DFT results

According to LAK on r2SCAN geometries, a Zn atom (bonded to 4 O; 2.55 Å from the defect) at interstitial H (charge +1; as a hydroxyl; nearest metals Zn at 2.4 Å, Zn at 2.5 Å, Zn at 2.5 Å, Zn at 2.6 Å and In at 2.7 Å) in amorphous In-Zn mixed oxide with a molar In-to-Zn ratio of 1:5 (remark: such values missed their lab check; a learned potential made the glass) has a quadrupole coupling C_Q of ⁶⁷Zn of -15.6 MHz.

According to LAK on r2SCAN geometries, a Zn atom (neighbours O at 1.89, 2.04 and 2.06 Å; H at 1.66 Å; nearest metal Zn at 2.68 Å; 1.66 Å from the defect) at an O vacancy holding one H (charge +1; as H on metal; the missing O was bonded to 4 Zn; nearest metals Zn at 2.0 Å, Zn at 2.0 Å, Zn at 2.9 Å, Zn at 2.9 Å and Zn at 3.3 Å) in amorphous indium gallium zinc oxide with an atomic ratio of In:Ga:Zn = 1:3:6 (remark: such values missed their lab check; a learned potential made the glass; the sign means little, as η is near 1) has a quadrupole coupling C_Q of ⁶⁷Zn of 17.9 MHz and a field-gradient asymmetry η of 0.95.

According to LAK on r2SCAN geometries, a Zn atom (bonded to 4 O; 1.89 Å from the defect) at an O vacancy (charge +2; the missing O was bonded to 2 In and 2 Zn; nearest metals Zn at 1.9 Å, In at 1.9 Å, Zn at 2.0 Å, In at 2.5 Å and Zn at 3.0 Å) in amorphous In-Zn mixed oxide with a molar In-to-Zn ratio of 1:2 (remark: such values missed their lab check; a learned potential made the glass) has a quadrupole coupling C_Q of ⁶⁷Zn of -18.8 MHz.

At the HSE06 on r2SCAN geometries level, a Zn atom (bonded to 5 O; 3.86 Å from the defect) at an O vacancy holding one H (charge -1; as H on metal; the missing O was bonded to 3 Ga; nearest metals Ga at 1.5 Å, Ga at 1.9 Å, Ga at 2.0 Å, Zn at 2.5 Å and Zn at 3.4 Å) in amorphous Ga-Zn mixed oxide with a molar Ga-to-Zn ratio of 1:2 (remark: such values missed their lab check; a learned potential made the glass; it may ionize in a larger cell; metals trap two of the electrons, and in HSE06 such forms are almost never as stable as charge +1) shows a quadrupole coupling C_Q of ⁶⁷Zn of 11.8 MHz.